Simulation summary

O-O bond scission in adsorbed O2 to give 2 O* on Rh(111) precovered by 6.0 P nm⁻² (1.01 nm² cell) was studied in r2SCAN+rVV10//rev-vdW-DF2 (remark: the same calculation in rev-vdW-DF2 missed its lab check on clean surfaces' barriers; no saddle, as the path falls straight to the products; the slab's lower magnetic state isn't used; a reactant or product has no intact minimum), where its peak energy of the proposed pathway relative to the adsorbed products at infinite separation equals 3.93 eV and its maximum energy along the proposed reaction path, relative to the gas-phase reactant equals -1.09 eV.
Within optB88-vdW//rev-vdW-DF2, HCl(ad) → Cl(ad) + H(ad) on the Si-terminated Mo3Si(110) slab pre-dosed with 11.8 N per nm² (1.35 nm² cell) (remark: the same calculation in rev-vdW-DF2 missed its lab check on clean surfaces' barriers; the surface itself rearranges; the layer rearranges into a higher form than its reference, and a lower one may exist; the layer has a lower arrangement that the search missed; counts from the reactant's rearranged layer; the top may be too high, as its layer is in a higher form than the reactant's; may include a further rebuilding of the surface; the barrier may be far too high, as the top wasn't joined to the reactant; no saddle, as the path falls straight to the products) is found to have a peak energy of the proposed pathway relative to the adsorbed products at infinite separation of 3.69 eV.
the reaction Si3H8* → SiH3SiH2* + SiH3* on Si-terminated MnP-type RhSi(011) (axes b < a < c) precovered with 4.4 CH2CHCH2 per nm² (1.58 nm² cell) was studied in rev-vdW-DF2 (remark: this method missed its lab check on clean surfaces' barriers; the layer rearranges into a higher form than its reference, and a lower one may exist; no saddle, and the path may rise further), where its peak energy of the proposed pathway relative to the adsorbed products at infinite separation equals 4.08 eV.
Within r2SCAN+rVV10//rev-vdW-DF2, the splitting of surface-bound SiH2I2 into adsorbed SiH2I and one iodine adatom on the silicon-terminated (112) face of tetragonal WSi2 precovered with 8.0 chlorine atoms per square nanometer (1.24 nm² cell) (remark: the same calculation in rev-vdW-DF2 missed its lab check on clean surfaces' barriers; the surface itself rearranges; the layer rearranges into a higher form than its reference, and a lower one may exist; the layer has a lower arrangement that the search missed; counts from the reactant's rearranged layer; the top may be too high, as its layer is in a higher form than the reactant's; may include a further rebuilding of the surface; no saddle, and the path may rise further) is found to have a peak energy of the proposed pathway relative to the adsorbed products at infinite separation of 3.23 eV.
the surface reaction H2O2(ads) → 2 OH(ads) on Mo(110) with CH2CHCH2 preadsorbed at a coverage of 2.7 nm⁻² (1.12 nm² cell) was studied in rev-vdW-DF2 (remark: this method missed its lab check on clean surfaces' barriers; no saddle, as the path falls straight to the products; a reactant or product has no intact minimum), where its peak energy of the proposed pathway relative to the adsorbed products at infinite separation equals 5.14 eV and its maximum energy along the proposed reaction path, relative to the gas-phase reactant equals -0.73 eV.